Calculated properties

compound & system & theory & remark & change in adsorption energy relative to the clean surface (positive = weaker binding) [eV] \\
\hline
O3 adsorbed on Ir(111) precovered with 1.9 hfac per nm² & 1.61 nm² cell, hfac: hexafluoroacetylacetonate & r2SCAN+rVV10//rev-vdW-DF2 & the same calculation in rev-vdW-DF2 missed its lab check on clean surfaces; the layer rearranges into a higher form than its reference, and a lower one may exist; an adsorbed state may be short-lived; it may split as it lands; the clean surface was searched harder than the layer; the clean surface's cell may differ in width & 0.04 \\
AlH(CH3)2 adsorbed on (110)-oriented, Al/Rh-terminated RhAl after prior adsorption of 3.0 CH2CHCH2 per nm² & in-plane cell area 1.01 nm² & RPBE//rev-vdW-DF2 & the same calculation in rev-vdW-DF2 missed its lab check on clean surfaces; a bond is so stretched that an adsorbate may be little more than its pieces & 0.45 \\